## gas-phase dissociative electron capture by [GeCl$_{2}$(thf)] producing [GeCl$_{2}$]⁻ and neutral tetrahydrofuran, thf: tetrahydrofuran
r2SCAN-D4//ωB97X-D3(BJ) results
remark: not checked against measurements
E$_{th}$ (thermochemical, 0 K): -0.71 eV

## gas-phase dissociative electron attachment e⁻ + GeMe2Cl2 → GeMe2Cl⁻ + Cl
CCSD(T)//ωB97X-D3(BJ) results
remark: not checked against measurements
E$_{th}$ (thermochemical, 0 K): 2.24 eV

## the gas-phase ion-pair formation e⁻ + Rh(Me-amd)(C2H4) → Rh(Me-amd)⁻ + C2H4⁺ + e⁻, Me-amd: N,N'-dimethylacetamidinato
PBE0-D3(BJ)//ωB97X-D3(BJ) results
remark: not checked against measurements; a ground state's spin is unsure
E$_{th}$ (thermochemical, 0 K): 11.85 eV

## gas-phase ion-pair formation e⁻ + GeMe(CF3) → Ge(CF3)⁺ (rearranged) + CH3⁻ + e⁻
B2GP-PLYP-D3(BJ)//ωB97X-D3(BJ) results
remark: not checked against measurements
E$_{th}$ (thermochemical, 0 K): 10.06 eV

## neutral loss of SH on electron ionization of gaseous Si(SH)$_{4}$ (products: Si(SH)$_{3}$⁺ + SH + 2 e⁻)
B2GP-PLYP-D3(BJ)//ωB97X-D3(BJ) results
remark: not checked against measurements
E$_{th}$ (thermochemical, 0 K): 10.27 eV

## gas-phase dissociative ionization e⁻ + In(allyl)Me2 → In(allyl)Me⁺ + CH3 + 2 e⁻
ωB97M-V//ωB97X-D3(BJ) results
remark: not checked against measurements
E$_{th}$ (thermochemical, 0 K): 8.58 eV

## the gas-phase ion-pair formation e⁻ + ZrEtCl2 → ZrCl2⁻ + C2H5⁺ + e⁻
r2SCAN-D4//ωB97X-D3(BJ) results
remark: not checked against measurements
E$_{th}$ (thermochemical, 0 K): 9.81 eV

## process e⁻ + GaH(NH$_{2}$)$_{2}$ → GaH(NH$_{2}$)⁻ + NH$_{2}$ (DEA, gas phase)
PBE0-D3(BJ)//ωB97X-D3(BJ) results
remark: not checked against measurements
E$_{th}$ (thermochemical, 0 K): 2.63 eV